1. Hg4Se3Te (Cm): DFT (PBEsol) ΔHf -0.23 eV per atom
2. alpha-Zr2N2S, +2.4% isotropic strain within the (11-20) plane: DFT (PBEsol) theoretical Eg^dir 1.595 eV
3. monoclinic Pt3PdGeSi3 (Pm, #6), -1.5% isotropic strain within the (010) plane: r2SCAN meta-GGA theoretical band gap 0.00 eV
4. CsPbBr2I (P4/mmm), +1.6% biaxial strain in the (100) plane, other dimensions held: DFT (PBEsol) mean biaxial stress (tension positive) 0.766 GPa
5. Hf4ZrS10 (hafnium zirconium sulfide), 2D sheet, uniaxial ΔL/L0 = +2% along the in-plane direction orthogonal to a shortest lattice vector: DFT-LDA ionization energy 6.43 eV
6. orthorhombic intermetallic MnPdCoCu5 (Pmm2, #25): DFT (PBEsol) mass density 9.400 g/cm³, mean nearest-neighbour (NN) spacing 2.518 Å, lattice parameter a 3.585 Å, lattice constant b 3.656 Å, lattice parameter c 7.252 Å, mean distance between the copper site and the 12 closest atoms 2.564 Å
7. θ-TaN (P-6m2): r2SCAN meta-GGA N(E) within ~0.2 eV of EF 0.027 states/eV per atom
8. orthorhombic dipotassium triselenide (Cmc2_1, #36): r2SCAN meta-GGA effective mass of electrons 0.48 m0